{"compound": "clean CoSi₂(111) with the surface stacking sequence Si/Co/Si", "system": "C atom (bonded to O and W; one of 4 alike) of intact adsorbed W(CO)6, coverage 0.91 per nm²", "method": "RPBE ΔSCF on r2SCAN+rVV10 geometries", "remark": "its lab check passed, but had no case like this; partly dissociated, with a bond stretched by over 18%; at best metastable, as a reacted form is lower", "binding energy of the C 1s photoemission line (zero at the Fermi level, calibrated using one measured line) [eV]": 285.65}
{"compound": "free pair of neutral hydrogen and lutetium atoms", "system": "lowest electronic state found, relative to the separate atoms", "method": "scalar-relativistic Hartree-Fock", "remark": "not checked against measurements", "pair interaction energy at an interatomic distance of 0.07 Å [eV]": 7823.9, "pair interaction energy at an interatomic distance of 0.1 Å [eV]": 4465.1, "pair interaction energy at an interatomic distance of 0.125 Å [eV]": 3067.0, "pair interaction energy at an interatomic distance of 0.15 Å [eV]": 2209.3, "pair interaction energy at an interatomic distance of 0.2 Å [eV]": 1238.2, "pair interaction energy at an interatomic distance of 0.25 Å [eV]": 747.8}
{"compound": "amorphous indium gallium zinc oxide with an atomic ratio of In:Ga:Zn = 1:1:2", "system": "In atom (with a share of the trapped electrons; neighbours O at 2.12, 2.16, 2.19 and 2.48 Å; nearest metal Zn at 2.58 Å; 1.81 Å from the defect) at an O vacancy (charge 0; the missing O was bonded to 3 In and 1 Zn; nearest metals In at 1.8 Å, Zn at 1.8 Å, In at 2.2 Å, In at 2.9 Å and Zn at 3.7 Å)", "method": "DFT-r2SCAN", "remark": "such values missed their lab check, which had only other elements; a learned potential made the glass", "¹¹⁵In C_Q [MHz]": -313, "EFG asymmetry parameter η": 0.08}
{"compound": "adsorbed AlCl₃ on Mo(110)", "method": "RPBE//rev-vdW-DF2", "remark": "the same calculation in rev-vdW-DF2 missed its lab check on binding energies; some starts fell apart, so it may be short-lived", "G_ads (harmonic), 10 Pa, 200 °C [eV]": -0.07, "G_ads (harmonic), 10 Pa, 300 °C [eV]": 0.17, "G_ads (harmonic), 10 Pa, 400 °C [eV]": 0.41}
{"compound": "α-quartz SiO₂", "system": "oxygen-site fluorine next to oxygen-site fluorine, charge -1, spin 1/2, about C1 symmetry", "method": "DFT-HSE06", "remark": "this charge is never the stable one", "integrated spin density summed over all F sites [electrons]": 0.03, "integrated spin density summed over all O sites [electrons]": 0.27, "integrated spin density summed over all Si sites [electrons]": 0.69}
{"compound": "single layer of NbOI₂-type NbOCl₂", "system": "at +2% strain along the metal-oxygen chain axis with the other axis held, uniform polarization reversal at fixed lattice", "method": "HSE06 on r2SCAN+rVV10 geometries", "remark": "not checked against measurements; not at this method's own saddle", "switching barrier [meV per 8-atom cell]": 124.89}
{"compound": "isolated Mo adatom on strained Ti(0001) (in-plane εxx = εyy = −1.5%)", "method": "transition-state theory on r2SCAN+rVV10 with PBEsol's prefactor", "remark": "not checked against measurements; functionals disagree on its spin; only a scale, as the barrier is under 3 kT", "per-path rate constant for hopping in the lowest-barrier direction at 25 °C [s⁻¹]": 7.3e+11, "per-path rate constant for hopping in the lowest-barrier direction at 100 °C [s⁻¹]": 8.7e+11, "per-path rate constant for hopping in the lowest-barrier direction at 250 °C [s⁻¹]": 1.1e+12, "per-path rate constant for hopping in the lowest-barrier direction at 400 °C [s⁻¹]": 1.2e+12}
{"compound": "amorphous Al2O3 with 7.2 OH per nm²", "system": "reaction O-H* + MoO2Cl2 → O-MoO2Cl* + HCl at a full inhibitor layer of benzenethiol (bound by PhSH + OH* → C6H5S* + H2O; 2.7 per nm²), less one molecule per cell,, 1.11 nm² cell", "method": "r2SCAN+rVV10", "remark": "not checked against measurements; one patch of a glass that a learned potential made; the slab has a lower form", "transition-state energy relative to the separated reactants [eV]": -0.09, "activation energy from the adsorbed state [eV]": 1.25, "energy of the adsorbed products relative to the separated reactants [eV]": -0.38, "overall energy change of reaction from isolated reactants to isolated products [eV]": -0.17}
{"compound": "CH₃OH* → CH₃* + OH* on the Si-terminated (10-11) surface of hexagonal MoSi₂", "method": "optB88-vdW//rev-vdW-DF2", "remark": "not checked against measurements", "reaction energy for separately adsorbed reactants and products [eV]": -1.76}
{"compound": "oxygen vacancy near the Al₂O₃/Al₀.₂₅Ga₀.₇₅N(0001) interface", "system": "2.9 Å into the amorphous Al2O3 from interface 2, the N face, (000-1), of Al0.25Ga0.75N against Al2O3, at a site bonded to 3 Al", "method": "HISS", "remark": "one site in one model; includes a wider rearrangement of the stack; a lower structure may be missing; the same calculation in HSE06 missed its lab check", "effective U for charge state +1 [eV]": -0.68}
{"compound": "gas-phase reaction SiH3(nBu) → SiH2 + butane", "method": "PBE0-D3(BJ)", "transition-state imaginary wavenumber (magnitude) [1/cm]": 1195, "dTS(Si-H), breaking bond [Å]": 1.501, "dTS(Si-C), breaking bond [Å]": 2.262, "C-H distance of the forming bond at the TS [Å]": 1.552}
{"compound": "a-SiOCN (11 at.% H, Si₄₀O₄₀N₁₈C₁₀H₁₄ supercell)", "system": "one Xe atom", "method": "r2SCAN on r2SCAN+rVV10 geometries", "remark": "not checked against measurements; the glass is a bond-switching model", "E(host + gas) − E(host) − E(free gas) at the most stable site (median of 5 cells) [eV]": -0.03}
{"compound": "Cu(acac)2 adsorbed on Al-terminated θ-CuAl2(001) precovered with 10.9 O per nm²", "system": "1.83 nm² cell, acac: acetylacetonate", "method": "RPBE//rev-vdW-DF2", "remark": "the same calculation in rev-vdW-DF2 missed its lab check on clean surfaces; the surface itself rearranges; the layer rearranges into a lower form than its reference; an adsorbed state may be short-lived; it may split as it lands", "energy of adsorption (negative = exothermic) [eV]": -1.74}
{"compound": "clean TiN(100) surface", "system": "ordered monolayer of the alkyne C14H26 (R-C≡CH → RCC* + ½ H2, R = dodecyl), 3.74 molecules per nm², 1 per cell", "method": "rev-vdW-DF2", "remark": "this kind of calculation missed its lab check", "ML thickness (top atom of uncoated substrate to top atom of film, leaving out H) [Å]": 13.2}
{"compound": "product complex of the gas-phase ligand exchange Mo(N(CH3)2)4 + BH3 → MoH(N(CH3)2)3 + BH2N(CH3)2", "system": "singlet", "method": "ωB97X-V", "length of the Mo–N bond that is cleaved in the reaction [Å]": 2.27, "Mo-N Mayer bond order (bond broken by the reaction)": 0.40, "length of the B–H bond that is cleaved in the reaction [Å]": 3.76, "B-H Mayer bond order (bond broken by the reaction)": 0.00, "Mo-H bond distance (bond that forms during the reaction) [Å]": 1.71, "bond order (Mayer) of the Mo–H bond formed on going from reactants to products": 0.92}
{"compound": "a-InGaZnO₄ (cooling rate 3 K/ps)", "system": "Zn atom (bonded to 4 O; 2.54 Å from the defect) at interstitial H (charge -1; as a hydroxyl; nearest metals Ga at 2.5 Å, Zn at 2.5 Å, In at 2.6 Å, In at 2.6 Å and Zn at 3.3 Å)", "method": "LAK on r2SCAN geometries", "remark": "such values missed their lab check; a learned potential made the glass; it may ionize in a larger cell; metals trap two of the electrons, and in HSE06 such forms are almost never as stable as charge +1", "⁶⁷Zn C_Q [MHz]": 26.1}
{"compound": "the reaction H2* → 2 H* on Ru(0001) precovered with 13.8 H per nm²", "system": "1.02 nm² cell", "method": "optB88-vdW//rev-vdW-DF2", "remark": "not checked against measurements", "reaction energy for separately adsorbed reactants and products [eV]": -0.74}
{"compound": "amorphous indium gallium zinc oxide with an atomic ratio of In:Ga:Zn = 10:1:1", "system": "O atom (bonded to 3 In at 2.05 to 2.08 Å), defect-free, quenched sample 4", "method": "DFT-r2SCAN", "remark": "such values missed their lab check; a learned potential made the glass", "oxygen-17 quadrupolar coupling C_Q [MHz]": 5.01, "EFG asymmetry parameter η": 0.10}
{"compound": "amorphous In-Zn-O with In:Zn = 1:2", "system": "O atom (bonded to 1 In and 3 Zn; 2.71 Å from the defect) at interstitial H (charge -1; as H on metal; nearest metals Zn at 1.6 Å, In at 2.0 Å, Zn at 2.3 Å, Zn at 2.8 Å and In at 3.3 Å)", "method": "HSE06 on r2SCAN geometries", "remark": "such values missed their lab check; a learned potential made the glass; usually not the lowest form at this charge", "oxygen-17 quadrupolar coupling C_Q [MHz]": -4.96}
{"compound": "ScAl intermetallic", "space_group": "Pm-3m", "system": "bound Cl–vacancy pair, with the vacancy on the Al site,, Cl next to 1 Al and 4 Sc", "method": "RPBE on rescaled r2SCAN geometries", "remark": "not checked against measurements", "vacancy trapping energy of interstitial chlorine neglecting zero-point energy (positive when trapping is favorable) [eV]": 2.01, "Cl–vacancy binding energy (relative to interstitial Cl, positive for attraction, with r2SCAN ZPE correction) [eV]": 2.02}
{"compound": "gaseous MoI", "system": "name: molybdenum monoiodide", "method": "B2GP-PLYP-D3(BJ)//ωB97X-D3(BJ)", "remark": "not checked against measurements; probably a little low, as the bonds to iodine come out too short", "EA_v [eV]": 1.13, "vertical detachment energy (VDE) of the anion [eV]": 1.39}
{"compound": "gas-phase dissociation AsPhCl2 → AsCl2 + Ph", "method": "r2SCAN-D4//ωB97X-D3(BJ)", "remark": "not checked against measurements", "BDE at 0 K [eV]": 2.85}
{"compound": "N vacancy near the Si₃N₄/polar-GaN interfaces", "system": "1.4 Å into the amorphous Si3N4 from interface 2, the N face, (000-1), of GaN against Si3N4, at a site bonded to 3 Si, Fermi level at the VBM of GaN, against N2 molecules", "method": "DFT-r2SCAN", "remark": "one site in one model; not converged with the cell's size; not checked against measurements", "formation energy, charge state -1 [eV]": 5.05}
{"compound": "amorphous indium gallium zinc oxide with an atomic ratio of In:Ga:Zn = 5:1:6", "system": "O atom (neighbours Zn at 1.96 Å (which has 4 O), Zn at 2.02 Å (4 O), In at 2.09 Å (4 O), Zn at 2.10 Å (4 O); 2.3 Å from the defect) at an O vacancy (charge 0; the missing O was bonded to 2 In and 2 Zn; nearest metals Zn at 2.1 Å, In at 2.3 Å, Zn at 2.3 Å, In at 2.5 Å and Zn at 2.9 Å), 1 eV broadening, energy scale calibrated to ZnO's measured peak", "method": "LAK with a full core hole on r2SCAN geometries", "remark": "such values missed their lab check; a learned potential made the glass; it may ionize in a larger cell", "rising-edge energy at 0.25 Mb in the O K-edge absorption spectrum [eV]": 531.17, "absorption-weighted mean photon energy ⟨E⟩ at the O K edge from 528 to 548 eV [eV]": 538.44, "O K-edge NEXAFS peak position (1st of 3) [eV]": 534.2, "O K-edge absorption peak energy (2nd of 3 peaks) [eV]": 538.0, "O K-edge XANES peak position (peak 3 of 3) [eV]": 541.1}